Formula & Case & Functional & Remark & log10 of the equilibrium fractional coverage of the molecular (non-dissociated) precursor state at 250 °C, ignoring its reactions \\
\hline
a-HfO$_{2}$ (6.7 OH/nm²) & methoxo(methyl)bis(methylcyclopentadienyl)hafnium adsorbed on a full inhibitor layer of ethanol (bound by EtOH + OH* → C2H5O* + H2O; 5.9 per nm²), less one molecule per cell,, 1.19 nm² slab cell, gas phase at 10 Pa & transition-state theory on ωB97M-V//r2SCAN+rVV10 & not checked against measurements; one patch of a glass that a learned potential made; with estimated vibrations & -5.1 \\